First-principles data

Task: estimate the PBEsol ΔSCF on r2SCAN+rVV10 geometries result for a C atom (bonded to 3 H and N; one of 8 alike) of intact adsorbed Hf(NMe2)4 on bare Ir(111) (coverage 0.98 per nm²) (remark: its lab check passed, but had no case like this).
Answer: C 1s core-level binding energy relative to E_F (calibrated against one experimental peak) 284.60 eV

Task: estimate the a collision-limit estimate on r2SCAN-D4//PBE0-D3(BJ) result for the gas-phase reaction Sr(allyl)2 → Sr(allyl) + allyl (remark: not checked against measurements).
Answer: upper limit of log10 k∞ (k∞ in s⁻¹) at 200 °C -5.6, upper limit of log10 k∞ (k∞ in s⁻¹) at 300 °C -1.3 and upper limit of log10 k∞ (k∞ in s⁻¹) at 400 °C 1.7

Task: estimate the ωB97M-V//ωB97X-D3(BJ) result for the gas-phase ion-pair formation e⁻ + BH3(NHMe2) → BH2(NHMe2)⁺ + H⁻ + e⁻ (remark: not checked against measurements).
Answer: thermodynamic threshold energy at 0 K 8.79 eV

Q: What does DFT (PBEsol) give for the band of the Ta-O stretch of OH bonded to Ta (mixed with the bend of OH bonded to Ta; the lower in wavenumber of 2 such; one mode per cell) on amorphous Ta2O5 with 4.7 OH per nm² (1.3 nm² cell) (remark: not checked against measurements; one small patch, and a learned potential made the glass; less sure, as it couples to atoms that were held)?
A: The IR intensity per cell with the field normal to the surface is 22 km/mol.

Q: What does transition-state theory on optB88-vdW//r2SCAN+rVV10 give for the reaction O-H* + MoOF4 → O-MoOF3* + HF at a full inhibitor layer of bis(dimethylamino)dimethylsilane (bound by SiMe2(NMe2)2 + H* → SiC4H12N* + C2H7N; 2.1 per nm²), less one molecule per cell, on OH-terminated amorphous SiO2 (4.1 OH nm⁻²) (10 Pa gas pressure, 1.45 nm² cell) (remark: not checked against measurements; one patch of a glass that a learned potential made; the reference layer relaxed to a lower form; the slab has a lower form; with estimated vibrations)?
A: The common logarithm of the rate coefficient for the reverse process (per second) at 400 °C is 11.3, the Arrhenius activation energy for product desorption into the gas phase at 400 °C is 0.37 eV, the lg(k_des/s⁻¹) for gaseous product desorption, T = 400 °C is 12.4 and the log10 of the reaction probability per impingement at T = 400 °C is -4.5.

Q: What does r2SCAN on r2SCAN+rVV10 geometries give for the reaction Si-H + HF → Si-F + H2 of one molecule with one Si-H bond in Si-rich a-SiN:H with 13 at.% H (Si52N56H16 model) (lowest among the bonds of this kind examined) (remark: barely checked against measurements; the glass is a bond-switching model; probably about 0.2 eV too low, to judge by coupled cluster on molecules)?
A: The E(TS) − E(free molecule) − E(empty glass) is 0.64 eV.

Task: estimate the PBE0-D3(BJ) result for the gas-phase reaction Ge(iPr-fmd)2 → Ge(iPr-fmd) + iPr-fmd (iPr-fmd: N,N'-diisopropylformamidinato).
Answer: shortest Ge-N separation between the reactant's central atom and its leaving ligand 1.948 Å, r_max(Ge–N), leaving ligand, reactant 2.551 Å, Σ(Wiberg-Mayer bond orders) to the leaving ligand 0.93, relaxed bond force constant k_relaxed for the bond that dissociates 186 N/m, Bader charge of the leaving ligand in the reactant -0.61 e and ΔE_elec for dissociation into unrelaxed fragments 342 kJ/mol

Task: estimate the PBE0-D3(BJ) on r2SCAN+rVV10 geometries result for the reaction Si-Si + H2 → Si-H + H-Si of one molecule with one Si-Si bond in amorphous Si:H at 10 at.% H concentration (cell composition H12Si108) (single site chosen for low TS energy: bond length 2.34 Å, attacked Si bound to 4 Si, leaving Si bound to 4 Si at 93°, 104° and 139° to the reacting bond) (remark: not checked against measurements; a learned potential made the glass; some cells of the glass have a lower form).
Answer: energy of the unreacted molecule adjacent to the bond vs. the isolated molecule and guest-free glass 0.09 eV